[DFT-PBEsol] NbTa4 (space group I4/mmm): elastic constant C33 = 282.2 GPa, elastic constant C44 = 61.22 GPa, direction-averaged Drude plasma frequency = 8.431 eV, basal-plane Drude plasma energy ħω_p = 8.658 eV, Drude plasma frequency for light polarized along c = 7.957 eV, directionally averaged resistivity–mean free path product = 4.465 10⁻¹⁶ Ω m²